DFT results

the aqueous cleavage of the Al-N bond of Al(OH)2(H2O)-NHAl(OH)2(H2O) (a cluster model of AlN) by HBr, 3 further explicit waters, etchant at 1 mol/L, its parts already together, direct path with no adduct | r²SCAN-D4/SMD//B3LYP-D4 (remark: this method missed its lab check; includes the metal's uptake of water; the metal may hold too few waters; forms with a further bridge, which can be much lower, were left out) | ΔG of the reactant complex vs. separated reactants (25 °C): -37.3 kJ mol⁻¹ | free energy of activation (ΔG‡) measured from the separate reactants for replacing the Al-N bond with Al-Br at 25 °C: 31.9 kJ mol⁻¹ | ΔG(separated reactants → product complex) at 25 °C: -56.5 kJ mol⁻¹